{"compound": "Na6OTe2", "space_group": "P-3m1", "method": "PBEsol", "elastic stiffness constant C33 [GPa]": 41.70, "elastic stiffness constant C44 [GPa]": 17.80, "Hill-averaged Poisson ratio": 0.244, "longitudinal acoustic velocity (polycrystalline average) [km s⁻¹]": 3.829, "polycrystalline shear wave velocity [km s⁻¹]": 2.227, "θD^el [K]": 258.3}
{"compound": "CuAlBi", "space_group": "P63mc", "method": "PBEsol", "elastic stiffness constant C33 [GPa]": 91.06, "elastic stiffness constant C44 [GPa]": 13.92, "Hill-averaged Poisson ratio": 0.372, "longitudinal acoustic velocity (polycrystalline average) [km s⁻¹]": 3.405, "polycrystalline shear wave velocity [km s⁻¹]": 1.539, "θD^el [K]": 187.2}